DFT results

PBEsol+DMFT run on WIr2Co (Ama2) finished: computed energy gap = 0.00 eV
DFT (LDA) run on CoPd3 (P4/mmm) finished: computed energy gap = 0.00 eV
DFT (r2SCAN) run on TiTcCoSn (110) surface (F-43m), 6.5 Å slab finished: computed energy gap = 0.00 eV
DFT-PBEsol run on Na2ZnSiSe4 (100) surface (I-4), 16.6 Å slab finished: computed energy gap = 2.17 eV
SOGGA run on Ca2CdAuZn4 (Pm) finished: computed energy gap = 0.00 eV
hybrid DFT (HSE06) run on CaMnFeSi2 (100) surface (I-4m2), 5.8 Å slab finished: computed energy gap = 0.00 eV
hybrid DFT (HSE06) run on YPtAg (010) surface (Cmcm), 19.0 Å slab finished: computed energy gap = 0.00 eV
hybrid DFT (HSE06) run on Nb4NiPt (P4mm) finished: computed energy gap = 0.00 eV